Simulation summary

compound & symmetry & theory & calculated density [g/cm³] & formation energy with respect to competing phases [meV per atom] & cohesive energy [eV/atom] & DOS(E_F) [per eV per atom] \\
\hline
Ca2ZrO3 & I4/mmm & DFT (r2SCAN) & 4.70 & 217 & 5.97 & 0.26 \\